Simulation summary

Within HSE06 hybrid DFT, tin substituting for tungsten next to one hydrogen adatom in free-standing monolayer 2H-WSe2 (remark: the same atoms are lower as another defect; such sites, shapes and spins missed their lab check) is found to have a distance from Sn to the nearest Se atom, charge state q = 0 of 2.55 Å, a Bader net charge on tin in charge state 0 of 1.20 e, a distance from H to the nearest Se atom, charge state q = 0 of 1.48 Å, an out-of-plane height of H above the monolayer's outer atomic plane in the 0 charge state of 1.19 Å, a Bader net charge on hydrogen in charge state 0 of -0.08 e and a net spin magnetic moment (q = -1) of 0.0 μ_B.